Relaxed structures from a DFT study of an As vacancy near the interface of pseudomorphic In0.5Al0.5As on In0.5Ga0.5As(001)

They can include metastable forms and reference structures, such as a clean host or a free molecule. Learned potentials proposed many of the starting structures, and made any amorphous part.

A periodic cell (Al48As191Ga48In96, net moment 1 μB), relaxed in HSE06:
383
Lattice="11.8138 11.8138 0 -11.8138 11.8138 0 0 0 35.1779" pbc="T T T"
As 1.593 4.447 0.684
As -4.315 4.45 0.681
As -1.604 7.402 0.686
As 4.305 7.398 0.686
As 7.498 10.346 0.679
As -10.214 10.36 0.67
As -4.324 10.363 0.672
As 1.582 10.356 0.688
As -7.508 13.308 0.679
As -1.615 13.31 0.672
As 4.305 13.313 0.691
As 10.223 13.307 0.678
As -4.321 16.26 0.678
As 1.572 16.257 0.668
As -1.601 19.206 0.678
As 4.312 19.235 0.66
In 0.002 0.013 2.145
In -5.915 5.938 2.134
In -0.006 5.922 2.149
Ga -8.862 8.879 2.148
In -5.915 11.831 2.148
In -0.019 11.837 2.144
In 5.901 11.823 2.145
In -0.007 17.734 2.148
Ga -2.954 2.969 2.151
Ga 2.951 2.966 2.157
In 5.902 5.918 2.15
Ga -2.967 8.883 2.15
Ga 2.944 8.875 2.157
Ga 8.857 8.869 2.153
Ga -2.965 14.783 2.153
Ga 2.936 14.789 2.151
As -1.592 4.443 3.62
As 4.314 4.442 3.623
As -4.323 7.398 3.618
As 1.584 7.393 3.622
As 4.313 10.35 3.62
As 10.225 10.349 3.615
As -7.5 10.351 3.62
As -1.599 10.354 3.618
As -10.226 13.299 3.622
As -4.323 13.301 3.621
As 1.58 13.303 3.617
As 7.495 13.3 3.613
As -1.595 16.256 3.619
As 4.311 16.268 3.606
As -4.32 19.206 3.621
As 1.588 19.21 3.613
In -0.003 2.962 5.088
Ga -2.959 5.918 5.086
Ga 2.949 5.915 5.09
In -5.912 8.871 5.089
In -0.008 8.873 5.085
In 5.903 8.869 5.088
Ga -8.863 11.822 5.091
Ga -2.961 11.825 5.091
Ga 2.946 11.825 5.085
Ga 8.859 11.822 5.084
In -5.911 14.776 5.092
In -0.007 14.778 5.089
In 5.9 14.782 5.074
Ga -2.957 17.729 5.09
Ga 2.95 17.734 5.085
In -0.002 20.683 5.086
As 4.316 13.301 6.549
As -4.321 4.436 6.552
As 1.588 4.435 6.559
As -1.593 7.391 6.556
As 4.316 7.389 6.557
As -10.225 10.341 6.559
As -4.32 10.343 6.559
As 1.587 10.344 6.555
As 7.497 10.344 6.554
As -7.498 13.295 6.561
As -1.592 13.297 6.559
As 10.222 13.296 6.555
As -4.318 16.249 6.56
As 1.589 16.252 6.554
As -1.589 19.203 6.556
As 4.315 19.204 6.558
In -0.002 0.004 8.026
Ga -2.957 2.957 8.023
Ga 2.951 2.956 8.028
In -5.909 5.91 8.025
In -0.004 5.911 8.025
In 5.905 5.911 8.027
Ga -8.862 8.863 8.03
Ga -2.956 8.864 8.028
Ga 2.951 8.865 8.024
Ga 8.86 8.864 8.025
In -5.909 11.816 8.031
In -0.002 11.818 8.027
In 5.904 11.821 8.02
Ga -2.955 14.77 8.03
Ga 2.952 14.772 8.024
In 0 17.725 8.027
As -1.591 4.43 9.493
As 4.318 4.43 9.495
As -4.317 7.383 9.496
As 1.59 7.384 9.493
As -7.495 10.335 9.5
As -1.589 10.337 9.496
As 4.319 10.339 9.49
As 10.225 10.337 9.495
As -10.224 13.289 9.497
As -4.315 13.29 9.498
As 1.592 13.292 9.493
As 7.497 13.291 9.493
As -1.587 16.244 9.497
As 4.318 16.244 9.495
As -4.315 19.198 9.494
As 1.592 19.196 9.499
In -0.002 2.951 10.964
Ga -2.954 5.904 10.965
Ga 2.953 5.905 10.963
In -5.906 8.855 10.97
In 0.001 8.858 10.964
In 5.907 8.86 10.961
Ga -8.861 11.81 10.967
Ga -2.952 11.81 10.967
Ga 2.955 11.811 10.962
Ga 8.86 11.812 10.963
In -5.907 14.765 10.966
In 0.003 14.765 10.967
In 5.907 14.765 10.965
Ga -2.952 17.719 10.964
Ga 2.955 17.716 10.969
In 0 20.672 10.966
As -4.314 4.424 12.435
As 1.593 4.425 12.431
As -1.586 7.377 12.433
As 4.321 7.379 12.43
As -10.222 10.331 12.437
As -4.312 10.329 12.437
As 1.594 10.332 12.431
As 7.499 10.332 12.432
As -7.493 13.284 12.434
As -1.584 13.283 12.436
As 4.321 13.283 12.432
As 10.226 13.284 12.433
As -4.313 16.239 12.433
As 1.596 16.236 12.44
As -1.587 19.192 12.434
As 4.322 19.187 12.441
In 0.004 5.899 13.902
Ga -2.947 8.85 13.906
Ga 2.957 8.852 13.9
In -5.904 11.806 13.903
In 0.006 11.804 13.905
In 5.909 11.805 13.904
Ga -8.858 14.76 13.901
Ga -2.95 14.759 13.902
Ga 2.96 14.753 13.908
Ga 8.863 14.759 13.903
In -5.905 17.714 13.9
In 0.002 17.713 13.904
In 5.911 17.707 13.913
Ga -2.953 20.667 13.902
Ga 2.955 20.664 13.906
In 0 23.62 13.905
As -1.582 4.417 15.37
As 4.323 4.418 15.369
As -4.306 7.37 15.376
As 1.597 7.374 15.369
As -7.491 10.325 15.371
As -1.578 10.32 15.375
As 4.323 10.322 15.371
As 10.225 10.325 15.373
As -10.22 13.282 15.37
As -4.31 13.28 15.371
As 1.599 13.274 15.377
As 7.5 13.28 15.372
As -1.586 16.232 15.372
As 4.328 16.219 15.382
As -4.315 19.188 15.37
As 1.592 19.186 15.375
In 0.007 2.943 16.844
Ga -2.939 5.891 16.843
Ga 2.96 5.894 16.836
In -5.899 8.848 16.841
In 0.013 8.845 16.85
In 5.908 8.844 16.845
Ga -8.857 11.802 16.836
Ga -2.945 11.799 16.836
Ga 2.963 11.792 16.846
Ga 8.86 11.801 16.84
In -5.902 14.755 16.841
In 0.005 14.753 16.84
Ga -2.953 17.708 16.838
Ga 2.956 17.7 16.835
In -0.002 20.66 16.846
In 5.918 14.742 16.862
As -4.291 4.41 18.32
As 1.606 4.415 18.311
As -1.572 7.36 18.319
As 4.319 7.364 18.314
As -10.217 10.324 18.306
As -4.299 10.318 18.307
As 1.615 10.307 18.325
As 7.502 10.32 18.312
As -7.494 13.277 18.308
As -1.585 13.274 18.308
As 4.323 13.257 18.328
As 10.224 13.279 18.308
As -4.308 16.227 18.311
As 1.596 16.226 18.312
As -1.598 19.183 18.314
As 4.321 19.175 18.299
Al -2.929 2.938 19.788
In 0.025 5.886 19.796
Al -2.938 8.84 19.768
Al 2.97 8.825 19.799
In -5.897 11.797 19.769
In 0.014 11.796 19.77
In 5.905 11.766 19.806
Al -2.946 14.75 19.771
Al 2.959 14.747 19.771
Al -8.848 14.753 19.775
In -5.906 17.697 19.783
In -0.008 17.698 19.778
In 5.918 17.703 19.771
Al 2.956 20.646 19.753
Al -2.961 20.657 19.779
In 0.001 23.615 19.774
As -4.288 7.36 21.233
As -7.495 10.297 21.209
As -1.578 10.31 21.232
As 10.213 10.322 21.234
As -10.204 13.274 21.234
As -4.294 13.269 21.233
As 1.613 13.269 21.238
As 7.507 13.277 21.235
As -1.61 16.228 21.249
As 4.309 16.233 21.231
As 1.598 19.182 21.226
As -1.555 4.398 21.271
As 4.317 4.404 21.254
As 1.638 7.337 21.282
As 4.329 10.267 21.295
As -4.314 19.178 21.25
Al -2.931 5.887 22.701
In -5.898 8.834 22.687
In 0.023 8.836 22.7
Al -8.858 11.764 22.665
Al -2.933 11.791 22.69
Al 2.965 11.788 22.705
Al 8.857 11.799 22.694
In -5.881 14.749 22.709
In 0.009 14.753 22.693
In 5.908 14.758 22.694
Al -2.976 17.702 22.723
Al 2.953 17.711 22.694
In -0.005 20.651 22.695
In 0.067 2.936 22.759
Al 2.992 5.86 22.773
In 5.901 8.757 22.799
As -4.28 10.297 24.14
As -7.472 13.205 24.111
As -4.308 4.424 24.157
As -1.565 7.354 24.172
As -10.219 10.319 24.151
As 1.62 10.308 24.174
As 7.505 10.324 24.167
As -1.585 13.272 24.151
As 4.308 13.285 24.161
As 10.212 13.28 24.158
As -4.339 16.245 24.204
As 1.597 16.24 24.158
As -1.606 19.186 24.163
As 4.305 19.192 24.157
As 1.72 4.351 24.283
As 4.361 7.229 24.334
In 0.021 5.84 25.619
Al -2.937 8.84 25.619
Al 2.999 8.847 25.632
Al -8.858 8.86 25.624
In -5.86 11.782 25.606
In 0.016 11.808 25.618
In 5.912 11.814 25.62
Al -2.962 14.744 25.602
Al 2.953 14.767 25.619
Al 8.851 14.755 25.616
In -0.009 17.709 25.629
In 5.905 17.718 25.618
Al -2.96 20.662 25.626
In -0.024 23.593 25.61
Al -8.712 14.598 25.721
In -5.955 17.463 25.959
As -1.625 4.432 27.084
As -4.316 7.389 27.083
As 1.554 7.422 27.076
As 10.2 10.323 27.094
As -7.513 10.355 27.075
As -1.646 10.387 27.071
As 4.306 10.353 27.096
As -10.248 13.243 27.092
As 1.594 13.3 27.086
As 7.504 13.291 27.091
As -4.398 13.377 27.072
As -1.627 16.25 27.078
As 4.303 16.247 27.084
As -4.299 19.194 27.096
As 1.597 19.195 27.08
In -6.312 15.113 27.898
In -0.021 2.949 28.511
Al -2.972 5.919 28.548
In -5.923 8.877 28.536
In 5.943 8.897 28.523
Al -3.026 11.887 28.526
In -0.019 14.788 28.532
In 5.902 14.775 28.546
Al 2.947 17.726 28.549
In -0.001 20.669 28.547
In -0.061 8.931 28.561
Al -8.86 11.833 28.564
Al 2.947 11.834 28.552
Al 8.866 11.821 28.552
Al -2.986 17.714 28.578
Al 2.69 6.265 28.864
As -7.483 13.478 29.814
As -4.473 16.167 29.812
As -4.314 4.439 30.013
As 1.58 4.438 29.996
As -1.627 7.411 30.009
As -10.213 10.339 30.008
As -4.336 10.375 29.99
As 1.579 10.368 30.018
As 7.513 10.358 30.026
As -1.634 13.322 29.989
As 4.302 13.305 30.017
As 10.22 13.303 30.016
As 1.589 16.251 30.007
As -1.603 19.198 30.015
As 4.302 19.208 30.006
As 4.363 7.48 30.094
In -5.943 11.951 31.349
Al -8.82 14.782 31.439
Al -3.051 14.819 31.375
In -5.854 17.663 31.439
Al -2.956 2.966 31.472
In -5.916 5.922 31.472
In -0.032 5.948 31.486
Al -8.859 8.878 31.472
Al -2.986 8.902 31.467
Al 2.933 8.932 31.521
Al 8.868 8.866 31.475
In -11.805 11.818 31.47
In 5.907 11.836 31.477
In -0.037 11.857 31.464
Al 2.941 14.784 31.474
In -0.004 17.733 31.476
As -1.605 4.445 32.94
As 4.302 4.459 32.925
As -4.321 7.409 32.93
As 1.588 7.409 32.943
As -7.498 10.418 32.865
As -1.619 10.365 32.93
As 10.215 10.352 32.938
As -10.202 13.32 32.905
As -4.33 13.326 32.898
As 1.578 13.312 32.935
As 7.507 13.308 32.943
As -1.654 16.257 32.883
As 4.299 16.259 32.937
As -4.319 19.201 32.92
As 1.601 19.212 32.936
As 4.306 10.384 32.966
In 0.012 2.967 34.389
Al -2.964 5.935 34.398
Al 2.95 5.924 34.4
In -5.925 8.921 34.357
In -0.022 8.89 34.4
In 5.902 8.863 34.392
Al -8.858 11.839 34.378
Al -2.982 11.847 34.378
Al 2.932 11.85 34.415
Al 8.861 11.826 34.402
In -5.917 14.785 34.387
In -0.045 14.798 34.368
In 5.9 14.786 34.399
Al -2.961 17.734 34.388
Al 2.946 17.738 34.402
In 0 20.686 34.399

A periodic cell (Al48As191Ga48In96, charge -1), relaxed in HSE06:
383
Lattice="11.8138 11.8138 0 -11.8138 11.8138 0 0 0 35.1779" pbc="T T T"
As 1.605 4.442 0.669
As -4.283 4.451 0.659
As -1.586 7.396 0.674
As 4.314 7.394 0.675
As 1.592 10.348 0.674
As 7.501 10.339 0.666
As -10.21 10.355 0.662
As -4.318 10.351 0.665
As -7.502 13.303 0.667
As -1.612 13.302 0.666
As 4.317 13.315 0.684
As 10.235 13.308 0.667
As 1.561 16.242 0.655
As -4.322 16.25 0.664
As -1.604 19.197 0.665
As 4.312 19.21 0.663
In 0.007 0.01 2.134
Ga -2.943 2.965 2.139
Ga 2.955 2.962 2.143
In -5.895 5.922 2.121
In 0.008 5.915 2.135
In 5.907 5.913 2.137
Ga -8.858 8.873 2.138
Ga -2.956 8.873 2.138
Ga 2.953 8.87 2.145
Ga 8.859 8.864 2.14
In -5.911 11.825 2.133
In -0.01 11.827 2.129
In 5.908 11.818 2.134
Ga -2.966 14.778 2.141
Ga 2.937 14.783 2.139
In -0.008 17.729 2.135
As -1.584 4.442 3.613
As 4.318 4.439 3.616
As -4.316 7.392 3.61
As 1.591 7.39 3.615
As -7.496 10.347 3.612
As -1.592 10.349 3.61
As 4.318 10.347 3.614
As 10.227 10.346 3.606
As -10.221 13.297 3.615
As -4.322 13.296 3.614
As 1.584 13.296 3.61
As 7.5 13.297 3.605
As -1.595 16.251 3.612
As 4.317 16.261 3.596
As -4.318 19.202 3.614
As 1.588 19.205 3.605
In 0.001 2.959 5.082
Ga -2.953 5.914 5.08
Ga 2.953 5.912 5.084
In -5.908 8.867 5.08
In -0.003 8.868 5.079
In 5.906 8.866 5.081
Ga -8.86 11.819 5.084
Ga -2.957 11.82 5.082
Ga 2.95 11.821 5.079
Ga 8.861 11.82 5.077
In -5.909 14.772 5.084
In -0.005 14.773 5.08
In 5.902 14.775 5.067
Ga -2.955 17.725 5.083
Ga 2.955 17.73 5.074
In -0.001 20.68 5.077
As -4.32 4.433 6.547
As 4.317 13.298 6.547
As 1.592 16.249 6.547
As 1.589 4.434 6.556
As -1.591 7.389 6.553
As 4.317 7.389 6.555
As -10.224 10.339 6.553
As -4.318 10.34 6.555
As 1.588 10.342 6.552
As 7.498 10.342 6.551
As -7.497 13.293 6.557
As -1.591 13.295 6.554
As 10.224 13.295 6.552
As -4.317 16.247 6.556
As -1.588 19.202 6.552
As 4.317 19.202 6.552
In -0.002 0.002 8.022
Ga -2.957 2.956 8.021
Ga 2.952 2.955 8.026
In -5.909 5.908 8.021
In -0.003 5.91 8.024
In 5.905 5.909 8.024
Ga -8.861 8.861 8.025
Ga -2.956 8.862 8.025
Ga 2.951 8.864 8.023
Ga 8.86 8.863 8.022
In -5.908 11.814 8.027
In -0.002 11.816 8.024
In 5.905 11.819 8.019
Ga -2.954 14.769 8.026
Ga 2.953 14.771 8.02
In 0.001 17.722 8.021
As -1.593 4.43 9.495
As 4.317 4.43 9.495
As -4.319 7.383 9.496
As 1.588 7.385 9.495
As -7.497 10.335 9.498
As -1.59 10.337 9.496
As 4.317 10.34 9.492
As 10.224 10.338 9.494
As -10.225 13.29 9.495
As -4.317 13.29 9.497
As 1.59 13.293 9.493
As 7.495 13.292 9.494
As -1.587 16.244 9.495
As 4.317 16.244 9.495
As -4.317 19.199 9.493
As 1.59 19.196 9.497
In -0.003 2.951 10.966
Ga -2.957 5.905 10.969
Ga 2.952 5.906 10.964
In -5.909 8.856 10.971
In -0.002 8.859 10.968
In 5.905 8.86 10.963
Ga -8.863 11.811 10.967
Ga -2.954 11.811 10.968
Ga 2.952 11.814 10.965
Ga 8.858 11.813 10.965
In -5.908 14.765 10.966
In 0.001 14.766 10.969
In 5.905 14.767 10.969
Ga -2.954 17.72 10.964
Ga 2.953 17.717 10.97
In -0.002 20.672 10.966
As -4.32 4.428 12.443
As 1.589 4.427 12.434
As -1.59 7.38 12.438
As 4.317 7.381 12.433
As -10.226 10.333 12.438
As -4.316 10.332 12.439
As 1.589 10.336 12.436
As 7.496 10.335 12.435
As -7.497 13.286 12.435
As -1.588 13.286 12.438
As 4.317 13.286 12.438
As 10.223 13.286 12.437
As -4.317 16.242 12.434
As 1.592 16.239 12.443
As -1.591 19.194 12.436
As 4.317 19.19 12.443
In 0.001 5.902 13.908
In 5.904 5.902 13.906
Ga -2.953 8.855 13.913
Ga 2.954 8.856 13.906
Ga 8.857 8.854 13.908
In -5.908 11.809 13.909
In -0.001 11.808 13.913
In 5.906 11.808 13.91
Ga -8.861 14.762 13.906
Ga -2.955 14.763 13.906
Ga 2.955 14.758 13.916
Ga 8.861 14.761 13.911
In -0.005 17.715 13.91
In 5.902 17.713 13.923
Ga 2.95 20.667 13.911
In -0.004 23.62 13.912
As -1.584 4.419 15.377
As 4.318 4.422 15.374
As -4.314 7.377 15.385
As 1.592 7.378 15.375
As -7.496 10.328 15.376
As -1.587 10.329 15.384
As 4.318 10.327 15.378
As 10.221 10.326 15.38
As -10.223 13.284 15.374
As -4.318 13.287 15.376
As 1.588 13.283 15.385
As 7.498 13.282 15.38
As -1.595 16.237 15.378
As 4.317 16.227 15.394
As -4.322 19.193 15.376
As 1.583 19.192 15.38
Ga 2.955 5.898 16.847
Ga -8.861 11.804 16.845
Ga -2.955 11.81 16.85
Ga -2.966 17.71 16.849
In 0.008 2.946 16.855
Ga -2.943 5.896 16.851
In 5.903 8.849 16.857
In -5.906 8.857 16.855
In 0.007 8.851 16.856
Ga 2.955 11.801 16.852
Ga 8.858 11.801 16.853
In -5.907 14.761 16.853
In -0.008 14.76 16.854
In 5.919 14.753 16.869
Ga 2.937 17.706 16.852
In -0.01 20.661 16.861
As -4.283 4.41 18.331
As 1.605 4.418 18.321
As -1.579 7.366 18.323
As 4.312 7.371 18.323
As -10.222 10.326 18.316
As -4.313 10.335 18.324
As 1.604 10.319 18.328
As 7.496 10.323 18.325
As -7.5 13.28 18.315
As -1.604 13.291 18.325
As 4.312 13.278 18.327
As 10.227 13.278 18.316
As -4.322 16.238 18.325
As 1.561 16.246 18.334
As -1.612 19.187 18.324
As 4.316 19.174 18.306
Al -2.911 2.943 19.808
In 0.019 5.894 19.804
In 5.892 5.891 19.809
Al -2.945 8.849 19.774
Al 2.959 8.838 19.805
In -5.907 11.817 19.8
In 0.001 11.807 19.776
In 5.901 11.793 19.803
Al -8.845 14.758 19.792
Al -2.969 14.763 19.803
Al 2.944 14.768 19.772
In -0.062 17.696 19.828
In 5.918 17.703 19.777
Al 2.945 20.64 19.761
Al -2.972 20.653 19.8
In 0 23.618 19.794
As -4.278 7.349 21.233
As -7.496 10.281 21.213
As -1.592 10.324 21.235
As 10.209 10.322 21.244
As -10.194 13.27 21.249
As 1.583 13.307 21.233
As 7.513 13.286 21.241
As 4.308 16.236 21.236
As 1.581 19.178 21.236
As -1.518 4.385 21.298
As 4.314 4.402 21.276
As 1.625 7.347 21.282
As 4.309 10.313 21.276
As -4.323 13.303 21.273
As -1.691 16.255 21.319
As -4.328 19.18 21.276
Al -2.909 5.883 22.706
In -5.895 8.816 22.689
In 0.015 8.854 22.704
Al -8.857 11.742 22.675
Al -2.948 11.806 22.697
Al 2.947 11.835 22.692
Al 8.871 11.815 22.707
In -0.034 14.766 22.708
In 5.917 14.769 22.705
Al 2.942 17.707 22.7
In -0.029 20.635 22.713
In 0.13 2.948 22.816
Al 2.987 5.874 22.781
In 5.901 8.824 22.769
In -5.876 14.8 22.801
Al -3.107 17.682 22.852
As -4.26 10.262 24.129
As 1.567 10.396 24.147
As -7.453 13.158 24.109
As -4.287 4.424 24.163
As -1.534 7.334 24.174
As 4.302 7.362 24.249
As -10.224 10.296 24.155
As 7.506 10.353 24.171
As -1.655 13.323 24.169
As 4.306 13.303 24.16
As 10.24 13.287 24.169
As 1.577 16.244 24.162
As -1.642 19.183 24.184
As 4.307 19.176 24.159
As 1.815 4.332 24.353
As -4.577 16.374 24.44
Al -2.924 2.956 25.63
In -5.897 5.895 25.622
In 0.099 5.869 25.637
Al -2.91 8.817 25.617
Al 2.931 8.923 25.583
Al 8.821 8.852 25.64
In -5.837 11.732 25.599
In 5.906 11.831 25.632
In -0.04 11.855 25.622
Al -3.064 14.797 25.619
Al 2.942 14.775 25.62
In -0.037 17.704 25.639
Al 2.953 20.652 25.629
In -0.002 23.59 25.623
Al -8.559 14.546 25.811
In 5.348 5.934 26.276
As -1.557 4.431 27.084
As -4.292 7.368 27.082
As 1.611 7.46 27.068
As -7.504 10.317 27.078
As -1.616 10.349 27.075
As 10.197 10.325 27.092
As 4.31 10.358 27.089
As -10.203 13.214 27.099
As -4.358 13.289 27.085
As 1.585 13.308 27.085
As 7.522 13.306 27.086
As -1.654 16.244 27.084
As 4.306 16.244 27.084
As -4.358 19.199 27.083
As 1.585 19.18 27.083
In -6.465 14.743 27.893
Al 3.253 6.128 28.358
In 0.099 2.992 28.53
Al -2.924 5.905 28.538
In -5.908 8.843 28.535
In -0.002 8.898 28.545
Al -2.993 11.823 28.527
Al 2.953 11.836 28.539
In -0.037 14.784 28.529
In 5.917 14.779 28.546
Al -3.064 17.691 28.549
Al 2.942 17.713 28.549
In -0.04 20.633 28.545
In 5.976 8.943 28.57
Al -8.882 11.751 28.585
Al 8.903 11.857 28.551
As -4.578 16.115 29.727
As 1.815 4.528 29.814
As -7.511 13.312 29.918
As -4.286 4.436 30.005
As -1.573 7.387 29.999
As -10.247 10.278 30.021
As -4.308 10.321 29.997
As 1.59 10.379 30.013
As 7.554 10.412 30.039
As -1.642 13.305 29.984
As 4.307 13.312 30.009
As 10.28 13.34 29.994
As 1.577 16.244 30.006
As -1.656 19.165 29.998
As 4.306 19.186 30.008
As 4.36 7.517 30.059
Al -3.107 14.805 31.315
Al 2.988 2.986 31.386
In 0.131 5.913 31.352
In -5.913 11.85 31.398
In -5.877 17.689 31.367
Al -2.908 2.977 31.462
In -5.897 5.906 31.463
Al -2.943 8.859 31.461
Al 2.957 8.933 31.494
Al 8.866 8.868 31.471
In -11.798 11.82 31.464
In -0.029 11.854 31.455
In 5.919 11.859 31.48
Al 2.943 14.782 31.467
In -0.034 17.721 31.459
Al 2.947 20.653 31.476
As -1.692 16.233 32.848
As -1.518 4.475 32.87
As 4.314 4.458 32.892
As -4.3 7.388 32.927
As 1.62 7.405 32.919
As -7.505 10.362 32.892
As -1.604 10.353 32.924
As 10.222 10.35 32.933
As -10.188 13.327 32.885
As -4.328 13.308 32.892
As 1.581 13.31 32.932
As 7.536 13.325 32.935
As 4.308 16.253 32.932
As -4.323 19.185 32.895
As 1.583 19.181 32.934
As 4.318 10.394 32.956
In -0.063 14.792 34.339
In 0.02 2.966 34.364
Al -2.91 5.918 34.36
Al 2.969 5.916 34.376
In -5.912 8.881 34.365
In 0.001 8.87 34.374
In 5.907 8.857 34.368
Al -8.854 11.837 34.363
Al -2.972 11.835 34.368
Al 2.945 11.849 34.407
Al 8.869 11.825 34.394
In -5.922 14.784 34.359
In 5.918 14.786 34.39
Al -2.969 17.725 34.365
Al 2.944 17.72 34.395
In 0.001 20.681 34.391
